Computed values

With HSE06+SOC, we obtain for the interface of Ga0.875Al0.125N with Al0.875In0.125N, pseudomorphic on GaN(0001) (remark: this method failed a lab check: barrier for holes) a valence-band edge of Ga0.875Al0.125N above that of Al0.875In0.125N of 0.376 eV.

With a dielectric-dependent hybrid+SOC, we obtain for the interface of Pb0.5Sr0.5SnO3 with KNbO3, pseudomorphic on Pb0.5Sr0.5SnO3(001) (remark: this method failed a lab check: barrier for electrons) a conduction-band edge of KNbO3 above that of Pb0.5Sr0.5SnO3 of -0.750 eV.

Calculations on Pm-3m FeNi3(110) on Pm-3m BaSnO3(110) with r2SCAN+rVV10 yield a shortest film–substrate distance of 1.89 angstrom and an interface dipole (ID) of 0.18 eV.

With r2SCAN+rVV10 with HSE06 band edges, we obtain for the InSe(0001) [P-6m2]/SrZrO3(100) [Pm-3m] interface a valence-band edge of InSe above that of SrZrO3 of 0.35 eV and a conduction-band edge of InSe above that of SrZrO3 of -3.40 eV.